{"formula": "Mg1 Ni1 O9 Ti3 Zn1", "sg": "P3, no. 143", "xc": "r²SCAN+U", "total magnetic moment per atom [μ_B/atom]": 0.00}
{"formula": "Co2 La3 O9", "sg": "Cc, no. 9", "xc": "r²SCAN+U", "total magnetic moment per atom [μ_B/atom]": 0.00}